Computed values

According to r²SCAN, ordered MgSi0.5Ge0.5N2 [Pc, #7] has a volume of 11.2 Å³ per atom.
At the HSE06 level, ordered K1.5Rb0.5AgBi [Pm, #6] shows a density of 4.615 g/cm³, a mean distance to the nearest neighbour of 3.244 Å, a lattice constant a of 6.794 Å, a lattice constant b of 6.493 Å, a lattice constant c of 7.024 Å and a β of the conventional cell of 103.7 °.
According to PBEsol, ordered NaMgSb0.5P0.5 [P4/nmm, #129] (2:2 superlattice) has a formation energy of -0.54 eV per atom.
At the LDA level, Al3BN2P2 [P-4m2, #115] shows a lowest optical phonon at the zone centre (negative if imaginary) of 161.6 cm⁻¹.
At the PET-OMat-S (machine-learned potential) level, PbGe3Si2N8 [R3m] shows a bulk modulus of 214 GPa.
According to B3LYP, CuIn3P2Se2 [P-4m2, #115] has a calculated smallest direct gap of 1.097 eV.
According to r²SCAN, MoAl2 [Cmcm, #63] has a formation energy of -0.33 eV per atom.
According to optB88-vdW, WAlSe4 [Cmmm] has a formation energy of -0.33 eV per atom.
At the PBEsol level, CsK4CuO2Se [P4/mmm, #123] (+0.75% strain applied along the [001] axis) (remark: doubtful) shows a static dielectric constant of 9.2.
According to PBEsol, ordered In0.25Ga0.25Al0.5N [P-42m, #111] (remark: without LO-TO splitting) has a highest zone-center phonon of 667 cm⁻¹.
According to PBEsol, SrLaAuSTe2 [Cmcm, #63] (remark: doubtful) has a static dielectric constant of 18.4.
At the SevenNet-l3i5+D3(BJ) (machine-learned potential) level, La3YO4F4 [I4mm, #107] shows a bulk modulus of 109 GPa.
At the LDA level, CdGe2As2 [R-3m] (remark: without LO-TO splitting) shows a highest zone-center phonon of 211 cm⁻¹.
According to HSE06, BaTaNbO6 [Cm, #8] has a calculated smallest direct gap of 5.294 eV.
At the r²SCAN level, Al5N2P2Sb [R3m, #160] (+0.75% strain applied along the [11-20] axis) (remark: without LO-TO splitting) shows a highest zone-center phonon of 724 cm⁻¹.
According to mBEEF, V4N2AsSb [P-6m2, #187] has a density of states within about 0.2 eV of the Fermi level of 0.824 states/eV per atom.
According to PBEsol, Ti2VMoN2 [Imm2, #44] (remark: without LO-TO splitting) has a highest zone-center phonon of 681 cm⁻¹.
According to HSE06+BSE, Ba2Lu2O5 [P4/mmm, #123] (at 12 GPa) has a refractive index at 589 nm with excitons of 2.085.
At the LDA level, AgSeO3 [P2_1/m, #11] shows an electron effective mass of 2.88 electron masses.
At the SevenNet-l3i5+D3(BJ) (machine-learned potential) level, HfRhBi [F-43m, #216] shows a lowest optical phonon at the zone centre (negative if imaginary) of 137.4 cm⁻¹.
At the B1WC level, MgCdZnO3 [P3m1, #156] ((0001) plane strained biaxially by -1.5%, remaining dimensions unchanged) shows a calculated band gap of 1.83 eV.
At the PBEsol level, CaNiSn3 [I4mm, #107] (remark: without LO-TO splitting) shows a highest zone-center phonon of 243 cm⁻¹.
According to PBEsol, HfThCl8 [I-4m2] (+1% biaxial strain in the (110) plane) has a lowest optical phonon at the zone centre (negative if imaginary) of 33.48 cm⁻¹, a mean electronic relative permittivity of 4.198 and a long-wavelength refractive index (mean over directions) of 2.049.
According to TASK, AlB3N4 [Pm, #6] (-1% strain applied along the [001] axis) has a calculated band gap of 4.20 eV.